{"compound": "ZrCo3Al2", "space_group": "P4/mmm", "method": "DFT-r2SCAN", "density of states N(E) averaged over approximately E_F ± 0.2 eV [states/eV per atom]": 0.499}
{"compound": "NOCl", "space_group": "P2_1/c, #14", "system": "P = 2 GPa", "method": "HSE12", "calculated electronic band gap [eV]": 3.12}
{"compound": "SrPd2Zn", "space_group": "R-3m", "method": "DFT-HSE06", "volume per atom [Å3/atom]": 22.0}
{"compound": "RuPt3Ni2", "space_group": "P3m1, #156", "method": "DFT-r2SCAN", "remark": "without LO-TO splitting", "ω_max(Γ) [cm^-1]": 263}
{"compound": "BeZn3O4", "space_group": "I-42m, #121", "system": "P = 2.5 GPa", "method": "DFT-HSE06", "lattice constant a [Å]": 4.365, "unit-cell parameter c [Å]": 8.588, "crystal density [g/cm3]": 5.463, "mean NN distance [Å]": 1.773, "minimum distance from Be to its nearest neighbors [Å]": 1.658, "longest Be–X distance (X = first-shell neighbor) [Å]": 1.658}
{"compound": "CsScTe2", "space_group": "C2/c, #15", "method": "DFT-HSE06", "CBM effective mass [m_0]": 1.45}
{"compound": "BiGaO2S", "space_group": "P4mm", "method": "DFT-PBEsol", "elastic stiffness constant C13 [GPa]": 62.50, "elastic stiffness constant C33 [GPa]": 136.1, "elastic stiffness constant C44 [GPa]": 31.06, "Hill-averaged Poisson ratio": 0.316, "v_L (polycrystal) [km/s]": 4.826, "polycrystalline shear wave velocity [km/s]": 2.504}
{"compound": "CsLiPdH2", "space_group": "I4mm, #107", "method": "PET-MAD-S 1.6 (machine-learned potential)", "volume per atom [Å3/atom]": 19.8}
{"compound": "AuAgIn3Sn", "space_group": "Pmm2", "system": "at 3 GPa", "method": "HISS", "volume per atom [Å3/atom]": 23.1}
{"compound": "Cd4HgSeTe4", "space_group": "I-4, #82", "method": "r2SCAN0+SOC", "calculated E_g^dir [eV]": 1.781}
{"compound": "AgSnSb", "space_group": "F-43m, #216", "method": "DFT (LDA)", "E_form [eV per atom]": 0.08}
{"compound": "PtIn6", "space_group": "P4/mmm, #123", "method": "SevenNet-0 (machine-learned potential)", "elastic stiffness constant C11 [GPa]": 60.39, "elastic stiffness constant C12 [GPa]": 45.29, "elastic stiffness constant C13 [GPa]": 45.31, "elastic stiffness constant C33 [GPa]": 60.90, "elastic stiffness constant C44 [GPa]": -2.05}
{"compound": "In4Ga2Sb3As3", "space_group": "P3m1, #156", "method": "DFT-PBEsol", "remark": "metallic, and in good metals electrons carry most of the heat; the lattice part leaves out scattering by electrons, so may be too high", "min. optical phonon freq. at Γ (imag. as negative) [cm^-1]": 24.37, "mean κ_lat (T = 300 K) [W m⁻¹ K⁻¹]": 7.636, "phonon thermal conductivity perpendicular to the c-axis at 300 K [W m⁻¹ K⁻¹]": 8.386, "average κ_L at 300 K (isotopically pure) [W m⁻¹ K⁻¹]": 7.670}
{"compound": "TiV2N", "space_group": "P4/nmm, #129", "method": "MN12-L", "calculated electronic band gap [eV]": 0.00}
{"compound": "SnGe4", "space_group": "R3m, #160", "system": "uniaxial strain ∥ [0001]: -0.8%", "method": "DFT-r2SCAN", "remark": "without LO-TO splitting", "ω_max(Γ) [cm^-1]": 285}
{"compound": "Nb8Ir", "space_group": "I4/mmm, #139", "method": "DFT-PBEsol", "elastic stiffness constant C33 [GPa]": 300.0, "elastic stiffness constant C44 [GPa]": 52.97, "Hill-averaged Poisson ratio": 0.357, "v_L (polycrystal) [km/s]": 5.372, "polycrystalline shear wave velocity [km/s]": 2.534, "θ_D from the mean sound velocity [K]": 329.9}